crystal	space group	method	remark	result	experimental value
tetragonal BaNbO6ScSr	P4_2/m	DFT-HSE06	-	calculated smallest direct gap 4.37 eV; crystallographic density Dx 5.65 g/cm^3; E_hull (compound itself excluded from the hull) 12 meV per atom	-
MnO2	Fd-3m	r2SCANh	-	ΔEf -1.83 eV atom⁻¹	MnO2 (pyrolusite, P42/mnm): formation enthalpy -520 kJ/mol (298 K)
orthorhombic B4LuMn	Cmmm	DFT-r2SCAN	-	B0 207 GPa	-
orthorhombic AuBa	Pnma	DFT-PBE	-	crystallographic density Dx 8.12 g/cm^3; E_hull (compound itself excluded from the hull) -48 meV per atom; cohesive energy per atom 3.21 eV atom⁻¹; DOS at EF 0.65 per eV per atom	-
LiHoP2S6	P-31c	r2SCAN+rVV10	4f moments left out	magnetic moment 0.00 Bohr magnetons per atom	-
tetragonal GeMn4	I4/m	DFT-r2SCAN	-	frozen-geometry noncollinear (NCL) energy gain 0.0 meV per magnetic atom; noncoplanar energy gain ΔE vs. the lowest collinear or coplanar spin arrangement 0.0 meV per magnetic atom; ∠(Si, Sj) for the closest spins that are neither parallel nor antiparallel 95 °; net magnetic moment per magnetic atom with unconstrained spin directions 0.00 μ_B; μ₀M (noncollinearity allowed) 0.00 T; ΔE = E(FM) − E(lowest order, noncollinear included) 198 meV per magnetic atom	-
orthorhombic F7KNiZn	Imma	DFT-r2SCAN	-	ΔEf -2.31 eV atom⁻¹	-
tetragonal CMnTh	P4_2/mmc	DFT-PBE	-	magnetic moment 0.00 Bohr magnetons per atom	-